According to r2SCAN+SOC, a neutral Mo-on-Nb antisite (MoNb) in NbWMo2 intermetallic in P4/mmm (32-atom simulation cell) has a density of states within about 0.4 eV of the Fermi level of 0.460 states/eV per atom. According to LDA, a neutral missing Si atom (VSi) (next to 4 Si) in ordered Sn0.5Ge0.125Si0.375 in R3m (32-atom simulation cell) (remark: doubtful: the average over energy may be far from the value at the Fermi level itself, and can even change the other way) has a density of states within about 0.4 eV of the Fermi level of 0.208 states/eV per atom. At the r2SCAN level, Al3Cu2NiZrSc2 in Amm2 shows a density of states within about 0.4 eV of the Fermi level of 0.620 states/eV per atom. At the r2SCAN+SOC level, Pt at the Au position (PtAu) (8-fold site) in Mg4Au3Bi intermetallic in R-3m (16.7% Pt-doped) shows a density of states within about 0.4 eV of the Fermi level of 0.295 states/eV per atom. At the HSE06 level, a neutral Te-on-Ta antisite (TeTa) (6-fold site) in WTaS3Te in P1 (24-atom simulation cell) shows a density of states within about 0.4 eV of the Fermi level of 0.280 states/eV per atom. According to r2SCAN, S at the N position (SN) (next to 2 Cr) in uranium chromium nitride U2CrN3 in Immm (16.7% S-doped) (remark: doubtful) has a density of states within about 0.4 eV of the Fermi level of 0.787 states/eV per atom, a spin polarisation near the Fermi level of 39.84 %, a net spin moment of the cell of 4.58 μB and a largest spin moment on one atom of 1.951 μB. At the TASK level, Nb5S2 in P-1 shows a density of states within about 0.4 eV of the Fermi level of 0.622 states/eV per atom. At the r2SCAN+SOC level, Zn at the Pt position (ZnPt) (next to 6 Pd and 6 Pt) in YPt2Pd3 intermetallic in C2/m (substituted fraction x = 1/12) shows a density of states within about 0.4 eV of the Fermi level of 0.704 states/eV per atom. At the rev-vdW-DF2 level, Fe8S4TeSe3 in I4mm shows a density of states within about 0.4 eV of the Fermi level of 0.773 states/eV per atom and an energy of mixing from Fe2SSe and Fe2STe in the P4mm structure of 1.360 meV/atom. According to r2SCAN+D3(BJ), O at the C position (OC) (site 2 of 2) in AlTa4C3 MAX phase (16.7% O-doped) (remark: doubtful: the cells may differ in a second way, such as a distortion that only some of them made, so their differences needn't come from the stated change) has a density of states within about 0.4 eV of the Fermi level of 0.341 states/eV per atom. According to HSE12, VSiC2 in P3m1 has a density of states within about 0.4 eV of the Fermi level of 0.171 states/eV per atom. At the r2SCAN+SOC level, Ta2Hf2CN3 in P-3m1 shows a density of states within about 0.4 eV of the Fermi level of 0.292 states/eV per atom. According to LDA, a neutral missing Zr atom (VZr) in Zr2NiAl8 intermetallic in P4/mmm (33-atom simulation cell) has a density of states within about 0.4 eV of the Fermi level of 0.351 states/eV per atom. At the PBEsol level, Nb at the W position (NbW) in francium tungsten fluoride Fr2WF6 in Fm-3m (substituted fraction x = 1/4) shows a density of states within about 0.4 eV of the Fermi level of 0.928 states/eV per atom. At the PBEsol level, a neutral Zn-on-Si antisite (5-fold site) in CaZn4Si3 in P4/mmm (32-atom cell) shows a density of states within about 0.4 eV of the Fermi level of 0.231 states/eV per atom. At the optB86b-vdW level, a neutral Sn-on-Ca antisite (SnCa) (site 1 of 4) in Sn2Ca7GeN2 in Cmmm (24-atom simulation cell) shows a density of states within about 0.4 eV of the Fermi level of 0.232 states/eV per atom.